Computed values

Calculations on a Ni(Co)× center (next to 2 Co, 4 Fe, 4 Ni and 2 Pt) in Fe2Co2PtNi3 (Pmm2) (32-atom cell, from the pure elements) with PET-OMat-S (machine-learned potential) yield a defect formation enthalpy ΔH_f of -0.10 eV. With r²SCAN+rVV10, we obtain for Fe substituting for Co in NbIr2Co (P4/mmm) (1 in 8) (remark: doubtful: it includes the strain energy of another functional's geometry) an energy of substitution of 0.50 eV. Calculations on SrAg2Al2 (I4/mmm) with rev-vdW-DF2 yield a density of states within about 0.2 eV of the Fermi energy of 0.490 states/eV per atom. Calculations on a Hf(W) center in WCrCo2 (P4/mmm) (1 in 8) with r²SCAN+SOC yield a density of states within about 0.4 eV of the Fermi energy of 0.841 states/eV per atom. With r²SCAN+SOC, we obtain for Sc4SiSe3(100) (I4/mmm) (13.5 Å film) an electron work function of 3.23 eV. Calculations on the (100) surface of AuAg2SiSe4 (I-42m) (5.8 Å film) with BEEF-vdW yield an electron work function of 6.01 eV. With r²SCAN, we obtain for a V(Ni)× center (site 1 of 3) in PtNi5Al6 (Pmmm) (24-atom cell) a density of states within about 0.4 eV of the Fermi energy of 0.402 states/eV per atom. Calculations on a Pt(Ti)× center (15-fold site) in Ti5Pt3 (P63/mcm) (32-atom cell) with SOGGA yield a density of states within about 0.4 eV of the Fermi energy of 1.127 states/eV per atom. Calculations on Ce2YCd9 (Immm) with SCAN+rVV10 yield a density of states within about 0.4 eV of the Fermi energy of 0.590 states/eV per atom, a spin polarization P close to the Fermi level of 45.09 % and a maximum local spin moment of 0.999 μB. With HSE, we obtain for a V(Ga)× center (site 1 of 2) in Mg3Ga2Si3N8 (P-4) (32-atom cell, from the pure elements) (remark: doubtful: it includes the strain energy of another functional's geometry) a defect formation enthalpy ΔH_f of 7.95 eV. Calculations on a V(Ag)× center (site 2 of 2) in Pd3Ni3Ag2Sn4 (P2/m) (24-atom cell, from the pure elements) with GGA-PBEsol yield a defect formation enthalpy ΔH_f of 0.44 eV. Calculations on a sheet of Pt5Se9Te (Cm) (2 layers) with rVV10 (remark: doubtful) yield an EA of 4.94 eV. With HSE, we obtain for a W(Nb) center in CrSi2-type NbGe2 (1 in 9) a density of states within about 0.4 eV of the Fermi energy of 0.277 states/eV per atom. Calculations on the (0001) surface of NiGeO3 (R-3) (4.5 Å film) with CHGNet 0.3.0 (machine-learned potential) yield a surface formation energy of 0.62 J/m^2. Calculations on LaCoIrGe2 (I-4m2) with HSE yield a density of states within about 0.2 eV of the Fermi energy of 0.261 states/eV per atom. With WC, we obtain for a Bi(Sb) center (site 3 of 4) in La4Ni3Sb8 (P-4m2) (6.25% Bi) (remark: doubtful: the cells may differ in a second way, such as a distortion that only some of them made, so their differences needn't come from the stated change) a density of states within about 0.4 eV of the Fermi energy of 0.611 states/eV per atom.